Simulation summary

With r2SCAN with HSE06 band edges, we obtain for a carbon-on-oxygen antisite defect in ScAlCO in P63mc, No. 186 (remark: further charges may be stable) a transition level above valence band (-1/-2) of 0.94 eV and a transition level below conduction band (-1/-2) of 1.24 eV.
Calculations on a niobium-for-hafnium substitution in Ba3HfF10 in Cmcm, No. 63 with r2SCAN with HSE06 band edges yield a transition level above valence band (0/-1) of 7.27 eV and a transition level below conduction band (0/-1) of 1.69 eV.
With r2SCAN+rVV10, we obtain for the (100) surface of InPSe2S2 in C2 (ending in S over Se, from the bulk band edges) an ionization energy of 6.27 eV.
With DFT-r2SCAN, we obtain for the (130) surface of Ti2Ge3Si in C2221 (ending in Ti2Ge3Si over Ti2Ge3Si) a work function of 4.22 eV.
With DFT-r2SCAN, we obtain for a ZrTi2Al4(100) slab in I4/mmm, No. 139 (terminated by 2 Al over ZrTi2) a surface energy of 2.04 J/m2.
With DFT-r2SCAN, we obtain for a Co2AlSi(100) slab in Fm-3m, No. 225 (terminated by half a layer of AlSi over 2 Co) a moment within spheres of topmost atoms (Co) of 0.57 μB.
With DFT-HSE06, we obtain for a nitrogen-for-tellurium substitution in Be2TeSe in I-42d, No. 122 a transition level above valence band (0/-1) of 0.10 eV and a transition level below conduction band (0/-1) of 2.86 eV.
Calculations on a defect pair of an interstitial hydrogen atom and an interstitial hydrogen atom in bromellite (BeO) with DFT-r2SCAN yield a transition level above valence band (+2/0) of 3.10 eV and a transition level above valence band (0/-2) of 6.12 eV.
Calculations on a defect pair of a nitrogen-for-oxygen substitution and an interstitial hydrogen atom in HfSiO4 in I41/amd, No. 141 with DFT-HSE06 yield a binding energy (positive if they attract) (Fermi level at mid-gap) of 2.10 eV and a binding energy (positive if they attract) (between neutral defects) of 5.60 eV.
Calculations on an aluminum-for-magnesium substitution in spinel MgSc2Se4 in Fd-3m, No. 227 (at the defect's most favorable μ limit) with r2SCAN with HSE06 band edges yield a formation energy with Fermi level in mid gap of -0.39 eV.
Calculations on the (11-1) facet of Mn2O(BO3) in P21/c, No. 14 (terminated by O over OB) with r2SCAN+U yield a filled surface states above valence top of 0.28 eV, an empty surface states below conduction bottom of 0.68 eV and a tensile surface stress averaged over directions of 1.3 N/m.
Calculations on Al on Ge's site in Bi4Ge3O12 in I-43d with r2SCAN with HSE06 band edges (remark: further charges may be stable) yield a transition level above valence band (0/-1) of 0.76 eV and a transition level below conduction band (0/-1) of 4.20 eV.